Crystal  Symmetry  System  Method  Remark  Result
TaNbMo$_{2}$C$_{2}$  #156  neutral carbon vacancy (next to 3 Mo and 3 Nb), supercell size: 24 atoms, reference: pure elements  HSE  doubtful: it includes the strain energy of another functional's geometry  defect formation energy 2.71 eV
CN  #58  -  GW (G0W0@r2SCAN)  -  calculated widest gap near the Fermi level 5.678 eV; calculated gap between filled and empty levels 5.678 eV